Computed values

HfSnSi2O8 (P2), +1% biaxial strain in the (010) plane
functional: DFT (PBE)
largest Si–ligand distance in the first coordination shell: 1.921 angstrom
ε_zz (z normal to the (010) plane): -0.959 %

orthorhombic nickel monosilicide (Pnma), +2% (001) biaxial strain
functional: DFT (PBE)
largest Si–ligand distance in the first coordination shell: 2.733 angstrom
ε_zz (z normal to the (001) plane): -2.097 %